DFT results

At the SevenNet-0 (machine-learned potential) level, hexagonal Bi2In (#191) shows an elastic constant C44 of 2.79 GPa and a ν_VRH of 0.459. At the PBEsol level, HfPdAg (I4mm) (-0.5% uniaxial strain along [110]) shows an average volume per atom of 17.1 Å^3/atom. At the LDA (VWN) level, cubic PtMn2Cr (#225) (remark: doubtful) shows a magnetic moment of 1.25 μ_B/atom. At the PBEsol level, tetragonal Al4Pd5Lu (#123) (remark: doubtful) shows a DOS near EF (about ±0.2 eV) of 0.377 states/eV per atom.